{"compound": "Er-doped antipolar orthorhombic Pbca Hf0.5Zr0.5O2 with 6.25% Er on the cation sites and 1.56% charge-compensating O vacancies on the O sites", "system": "epitaxially strained to the (111) plane of the polar phase at +2% biaxial strain, in its own lowest-energy orientation, single Hf15Zr15Er2O63 SQS", "method": "r2SCAN+rVV10", "O effective coordination number": 3.4, "average bond length of O [angstrom]": 2.155}
{"compound": "monoclinic hafnium dioxide", "space_group": "P2_1/c, #14", "system": "(Ba_Hf–F_O) defect complex, O site in a shell of 3 Hf, mean radius 2.08 Å, charge states 0 and -1 with net moments of 1 μB and 0 μB respectively", "method": "HSE06", "remark": "one charge is never the lowest (negative U); such values missed their lab check", "full width at half maximum of the emission band at 0 K for electron capture at charge 0 [eV]": 0.55}
{"compound": "the reactant complex of the gas-phase protolysis NiCl2 + CH3CH(CH3)OH → Ni(CH3CH(CH3)O)Cl + HCl", "system": "triplet", "method": "ωB97M-V//ωB97X-D3(BJ)", "remark": "not checked against measurements", "ΔH(298 K) relative to separated reactants [kJ/mol]": -103.6}
{"compound": "a-InGaO (In:Ga = 1:5)", "system": "O atom (bonded to 3 Ga; 2.81 Å from the defect) at an O vacancy (charge +2; the missing O was bonded to 3 Ga; nearest metals Ga at 1.9 Å, Ga at 1.9 Å, Ga at 2.0 Å, Ga at 3.5 Å and Ga at 3.6 Å)", "method": "LAK on r2SCAN geometries", "remark": "such values missed their lab check; a learned potential made the glass", "¹⁷O quadrupole coupling constant (C_Q) [MHz]": 5.68}
{"compound": "Ti", "space_group": "P63/mmc", "system": "Ru on Ti's site at the prismatic ⟨a⟩ edge dislocation, Burgers vector 1/3⟨11-20⟩, line along [0001], glide plane (1-100), one defect per 9.2 Å of line", "method": "PBEsol", "remark": "the same calculation in r2SCAN missed its lab check in other metals", "defect–dislocation binding energy, positive for attraction [eV]": 0.98}
{"compound": "second transition state in the aqueous oxidation of the Si-Si bond of Si(OH)F-Si on an edge of a ten-atom cage cut from silicon and capped with H, as on a (100) face (a cluster model of silicon) by H2O2 with HCl", "system": "3 further explicit waters, etchant at 1 mol/L, its parts already together, multistep oxidation; at this point: Si-O forms, Si-Si breaks, O-O breaks and 2 H transfers", "method": "ωB97M-V/SMD//B3LYP-D4", "Wiberg bond order (WBO) of the silicon–silicon bond to the leaving group": 0.69, "net atomic charge of the silicon centre from intrinsic atomic orbitals [e]": 1.26, "charge of the departing Si atom in the intrinsic atomic orbital basis [e]": -0.02}
{"compound": "OOH adsorbed on Ru(0001) precovered with 3.1 Me-amd per nm²", "system": "1.59 nm² cell, Me-amd: N,N'-dimethylacetamidinate", "method": "rev-vdW-DF2", "remark": "an adsorbed state may be short-lived", "smallest bond length between O of the adsorbate and Ru of the surface [angstrom]": 1.94, "length of the O–O bond in the adsorbed state [angstrom]": 1.53, "adsorbate O–H bond length [angstrom]": 1.00}
{"compound": "Cu", "space_group": "Fm-3m", "system": "Mn-F pair (Mn on Cu's site and F on Cu's site), 108-site supercell, 2.01 Å apart, on lattice sites 2.53 Å apart, sharing 4 host neighbours", "method": "r2SCAN", "atomic magnetic moment of manganese [μ_B]": 4.00, "atomic magnetic moment of fluorine [μ_B]": 0.05}